Computed values

With MACE-MPA-0 (machine-learned potential), we obtain for VTi2Si3C6 (P3m1) (-2% uniaxial strain along [11-20]) an energy relative to the unstrained cell of 3.252 meV/atom and a uniaxial stress, positive in tension of -4.543 GPa.